{"compound": "Zr2CN", "space_group": "C2/m", "method": "LDA (VWN)", "electronic density of states near the Fermi level (within about 0.4 eV) [states/eV per atom]": 0.265}
{"compound": "CrTiCN", "space_group": "Pmmm, #47", "system": "shear strain of +4.5% between the [010] and [001] directions", "method": "r2SCAN", "electronic density of states near the Fermi level (within about 0.4 eV) [states/eV per atom]": 0.073, "maximum spin magnetic moment on a single atom [Bohr magnetons]": 2.531}
{"compound": "ZrCo6Ge3Si3", "space_group": "P-6m2", "method": "PBE", "electronic density of states near the Fermi level (within about 0.4 eV) [states/eV per atom]": 0.708}
{"compound": "Be12Co", "space_group": "I4/mmm, #139", "method": "r2SCAN", "electronic density of states near the Fermi level (within about 0.4 eV) [states/eV per atom]": 0.154}
{"compound": "CrFeNi2", "space_group": "Pmmm, #47", "method": "PBEsol", "electronic density of states near the Fermi level (within about 0.4 eV) [states/eV per atom]": 1.103, "maximum spin magnetic moment on a single atom [Bohr magnetons]": 2.266}
{"compound": "NbAl5", "space_group": "P6_322, #182", "method": "PBE", "remark": "doubtful", "electronic density of states near the Fermi level (within about 0.4 eV) [states/eV per atom]": 0.495}
{"compound": "CaCdZn10", "space_group": "P6/mmm, #191", "system": "+3.6% uniaxial strain parallel to [11-20]", "method": "r2SCAN", "electronic density of states near the Fermi level (within about 0.4 eV) [states/eV per atom]": 0.307, "uniaxial tensile stress (negative in compression) [GPa]": 0.478}
{"compound": "MoB4", "space_group": "Immm, #71", "method": "r2SCAN", "electronic density of states near the Fermi level (within about 0.4 eV) [states/eV per atom]": 0.087}
{"compound": "Ti3Ta3Al2C4", "space_group": "P3m1", "system": "-1% biaxial strain in the (10-10) plane", "method": "PBE", "electronic density of states near the Fermi level (within about 0.4 eV) [states/eV per atom]": 0.310, "strain energy per atom [meV atom⁻¹]": 3.648, "average in-plane normal stress (+ tensile, − compressive) [GPa]": -4.186}
{"compound": "Au2Ag3In5Sn2", "space_group": "Cm, #8", "method": "PBEsol", "electronic density of states near the Fermi level (within about 0.4 eV) [states/eV per atom]": 0.367}
{"compound": "Mo6NiS8", "space_group": "R-3, #148", "system": "pressurized to 4 GPa", "method": "LDA", "electronic density of states near the Fermi level (within about 0.4 eV) [states/eV per atom]": 0.635, "maximum spin magnetic moment on a single atom [Bohr magnetons]": 0.001}
{"compound": "AgMo3", "space_group": "R-3m, #166", "method": "PBEsol", "electronic density of states near the Fermi level (within about 0.4 eV) [states/eV per atom]": 1.171}
{"compound": "VNbO4", "space_group": "P-42_1m, #113", "system": "-0.8% (110) biaxial strain", "method": "PBEsol", "electronic density of states near the Fermi level (within about 0.4 eV) [states/eV per atom]": 0.375, "spin polarization P close to the Fermi level [%]": 69.96, "maximum spin magnetic moment on a single atom [Bohr magnetons]": 1.599, "strain energy per atom [meV atom⁻¹]": 2.736, "average in-plane normal stress (+ tensile, − compressive) [GPa]": -4.801}
{"compound": "Ti12BCSi4", "space_group": "P-62m, #189", "system": "-0.8% (0001) biaxial strain", "method": "PBE", "electronic density of states near the Fermi level (within about 0.4 eV) [states/eV per atom]": 0.616, "strain energy per atom [meV atom⁻¹]": 1.982, "average in-plane normal stress (+ tensile, − compressive) [GPa]": -2.610}
{"compound": "SrLaC12", "space_group": "P4/mmm", "method": "r2SCAN+rVV10", "electronic density of states near the Fermi level (within about 0.4 eV) [states/eV per atom]": 0.604}
{"compound": "C14 NbFe2", "system": "-1.5% (0001) biaxial strain", "method": "LDA", "remark": "doubtful", "electronic density of states near the Fermi level (within about 0.4 eV) [states/eV per atom]": 1.307, "spin polarization P close to the Fermi level [%]": 2.82, "maximum spin magnetic moment on a single atom [Bohr magnetons]": 0.586}
{"compound": "Li3Fe3PdO8", "space_group": "R-3m, #166", "method": "LDA", "electronic density of states near the Fermi level (within about 0.4 eV) [states/eV per atom]": 0.649, "spin polarization P close to the Fermi level [%]": -3.60, "maximum spin magnetic moment on a single atom [Bohr magnetons]": 3.735}
{"compound": "Ta2NbN3", "space_group": "Pmc2_1, #26", "system": "(100) plane strained biaxially by +1.5%, remaining dimensions unchanged", "method": "PBE", "electronic density of states near the Fermi level (within about 0.4 eV) [states/eV per atom]": 0.129, "strain energy per atom [meV atom⁻¹]": 10.94, "average in-plane normal stress (+ tensile, − compressive) [GPa]": 10.07}
{"compound": "Sn3P4", "space_group": "I-43d, #220", "system": "pressurized to 20 GPa", "method": "PBE", "electronic density of states near the Fermi level (within about 0.4 eV) [states/eV per atom]": 0.517}
{"compound": "OsSe2", "space_group": "Pa-3", "system": "-1.2% biaxial strain in the (001) plane", "method": "r2SCAN", "electronic density of states near the Fermi level (within about 0.4 eV) [states/eV per atom]": 0.060}
{"compound": "LiMoPO5", "space_group": "Pnma, #62", "system": "(100) plane strained biaxially by +1%, remaining dimensions unchanged", "method": "LDA", "electronic density of states near the Fermi level (within about 0.4 eV) [states/eV per atom]": 0.276, "spin polarization P close to the Fermi level [%]": 11.01, "maximum spin magnetic moment on a single atom [Bohr magnetons]": 0.742, "strain energy per atom [meV atom⁻¹]": 2.252, "average in-plane normal stress (+ tensile, − compressive) [GPa]": 3.172}
{"compound": "SnSi11", "space_group": "P3m1, #156", "method": "LDA", "remark": "doubtful", "electronic density of states near the Fermi level (within about 0.4 eV) [states/eV per atom]": 0.065}
{"compound": "NbZr2Al3N6", "space_group": "P3m1", "method": "revPBE", "electronic density of states near the Fermi level (within about 0.4 eV) [states/eV per atom]": 0.189}
{"compound": "BaCuF4", "space_group": "Cmc2_1, #36", "system": "-3% uniaxial strain parallel to [001]", "method": "revPBE", "electronic density of states near the Fermi level (within about 0.4 eV) [states/eV per atom]": 0.322}